Simulation summary

CdSc$_2$O$_4$ (space group Fd-3m) (under 4 GPa pressure) was studied in DFT-HSE06, where its volume per atom equals 12.8 Å3/atom. Within rSCAN, MgPtNiIn (space group F-43m) is found to have a DOS within ~0.2 eV of E$_F$ of 0.493 states/eV per atom and a ⟨v$_F$⟩ of 6.992 10⁵ m/s. Ba$_4$Pd (space group Pm-3m) was studied in DFT-r2SCAN, where its bulk elastic modulus equals 15 GPa. Within DFT (LDA), GeSe (germanium monoselenide) (space group P6$_3$/mmc) (+1.2% (10-10) biaxial strain) is found to have a DOS within ~0.2 eV of E$_F$ of 0.254 states/eV per atom, a ⟨v$_F$⟩ of 5.382 10⁵ m/s, an E(ε) − E(0) of 2.224 meV per atom and a mean in-plane stress (negative in compression) of 1.386 GPa.